compound & space group & case & functional & result \\
\hline
MgCoGe & P4/nmm, No. 129 & - & PBEsol+DMFT & calculated band gap 0.00 eV \\
NbMo$_7$ & P4/mmm, No. 123 & titanium atom occupying a molybdenum lattice site (site 1 of 4), 1/28 substitution & DFT-r2SCAN & substitution energy -0.68 eV \\